Simulation summary

crystal  space group  functional  remark  result
tetragonal KTaN2  I-42d  PET-MAD-S 1.6+D3(BJ) (machine-learned potential)  -  elastic constant C44 18.51 GPa; Poisson's ratio (Hill average) 0.323; longitudinal speed of sound in a polycrystal 3.895 km/s; transverse speed of sound in a polycrystal 1.993 km/s; elastic Debye temperature 253.0 K
LiHfPtTl  F-43m  HSE06 hybrid DFT  -  elastic constant C44 97.00 GPa; Poisson's ratio (Hill average) 0.301; longitudinal speed of sound in a polycrystal 3.982 km/s; transverse speed of sound in a polycrystal 2.124 km/s; elastic Debye temperature 274.1 K
rhombohedral Sc4In3N7  R3m  PET-OMat-S (machine-learned potential)  -  elastic constant C44 90.84 GPa; Poisson's ratio (Hill average) 0.247; longitudinal speed of sound in a polycrystal 7.304 km/s; transverse speed of sound in a polycrystal 4.231 km/s; elastic Debye temperature 607.9 K
tetragonal magnesium boronitride  P4/mmm  MACE-MPA-0 (machine-learned potential)  -  elastic constant C44 33.59 GPa; Poisson's ratio (Hill average) 0.269; longitudinal speed of sound in a polycrystal 7.612 km/s; transverse speed of sound in a polycrystal 4.282 km/s; elastic Debye temperature 639.7 K
tetragonal RbBaAgVSe4  I-4  DFT (PBEsol)  -  elastic constant C44 3.39 GPa; largest spin moment on one atom 0.957 μB
rhombohedral Ca2Zn3STe4  R3m  DFT (PBEsol)  -  elastic constant C44 -2.13 GPa
Rb2CdGeSe4  I-42m  PET-OMat-S (machine-learned potential)  -  elastic constant C44 5.27 GPa; Poisson's ratio (Hill average) 0.298; longitudinal speed of sound in a polycrystal 2.534 km/s; transverse speed of sound in a polycrystal 1.360 km/s; elastic Debye temperature 143.2 K
YBiO4  I41/amd  MACE-MPA-0 (machine-learned potential)  doubtful: the cell is unstable against strain in DFT  elastic constant C44 34.40 GPa; Poisson's ratio (Hill average) 0.362; longitudinal speed of sound in a polycrystal 4.718 km/s; transverse speed of sound in a polycrystal 2.191 km/s; elastic Debye temperature 290.2 K
tetragonal BaCa2LaNi  P4/mmm  MACE-MPA-0 (machine-learned potential)  -  elastic constant C44 14.32 GPa; Poisson's ratio (Hill average) 0.287; longitudinal speed of sound in a polycrystal 3.176 km/s; transverse speed of sound in a polycrystal 1.736 km/s; elastic Debye temperature 172.8 K
hexagonal Na2AgAuSe2  P-6m2  MACE-MPA-0 (machine-learned potential)  -  elastic constant C44 6.12 GPa; Poisson's ratio (Hill average) 0.393; longitudinal speed of sound in a polycrystal 2.737 km/s; transverse speed of sound in a polycrystal 1.149 km/s; elastic Debye temperature 133.6 K
rhombohedral Sr2PtSe  R-3m  PET-OMat-S+D3(BJ) (machine-learned potential)  -  elastic constant C44 35.97 GPa; Poisson's ratio (Hill average) 0.266; longitudinal speed of sound in a polycrystal 3.490 km/s; transverse speed of sound in a polycrystal 1.972 km/s; elastic Debye temperature 212.2 K
RbAuS2  P4/mbm  DFT (PBEsol)  -  elastic constant C44 10.01 GPa; Poisson's ratio (Hill average) 0.285; longitudinal speed of sound in a polycrystal 2.818 km/s; transverse speed of sound in a polycrystal 1.544 km/s; elastic Debye temperature 173.0 K
trigonal Zn6SSeTe4  P3m1  Stillinger-Weber (force field)  -  elastic constant C44 24.74 GPa; Poisson's ratio (Hill average) 0.326; longitudinal speed of sound in a polycrystal 4.617 km/s; transverse speed of sound in a polycrystal 2.348 km/s; elastic Debye temperature 264.5 K
cubic Rb2SnH6  Fm-3m  DFT (PBEsol)  -  elastic constant C44 8.68 GPa; Poisson's ratio (Hill average) 0.273; longitudinal speed of sound in a polycrystal 2.775 km/s; transverse speed of sound in a polycrystal 1.550 km/s; elastic Debye temperature 201.9 K
tetragonal ordered Cd0.25Mg0.75O  P-4m2  PET-OMat-S (machine-learned potential)  -  elastic constant C44 57.11 GPa; Poisson's ratio (Hill average) 0.338; longitudinal speed of sound in a polycrystal 6.414 km/s; transverse speed of sound in a polycrystal 3.171 km/s; elastic Debye temperature 446.7 K
cubic Li3Cu  Fm-3m  WC  -  elastic constant C44 21.36 GPa; Poisson's ratio (Hill average) 0.368